## Lu12Sb3AsO28 (C2/m)
r²SCANh results
formation energy from the elements: -3.2 eV/atom

## Sc$_2$In$_4$O$_9$ (P$\bar{3}$c1), magnesium in an interstitial position (Mg$_{i}$)
a hydrogen-like model (on r²SCAN's band mass) results
remark: a hydrogen-like estimate
defect donor level below the conduction band edge: 0.02 eV
min(E$_T$ − E$_V$, E$_C$ − E$_T$) for the deepest defect level: 0.09 eV

## Ta4NiB (P4/mcc)
DFT (r2SCAN) results
formation energy from the elements: -0.4 eV/atom

## CaLaGe$_3$ (Cmcm)
DFT (r2SCAN) results
mass density: 5.22 g/cc
energy above the lowest-energy combination of other phases: 147 meV per atom
crystal binding energy relative to isolated atoms: 4.15 eV/atom
density of states at the Fermi level: 0.40 per eV per atom

## Zr$_2$Ni$_6$Si (C2/m)
DFT (r2SCAN) results
G: 84 GPa
Young's modulus (Y): 221 GPa

## Nb$_2$O$_2$F$_3$ (C2/c)
DFT (r2SCAN) results
G: 55 GPa
Young's modulus (Y): 140 GPa

## HgCd$_5$O$_6$ (C2/m), (130) facet
DFT (r2SCAN) results
surface energy: 0.9 J m⁻²

## Ga$_2$Te$_5$ (C2/m), (10$\bar{1}$) facet
r²SCAN+rVV10 results
surface energy: 0.2 J m⁻²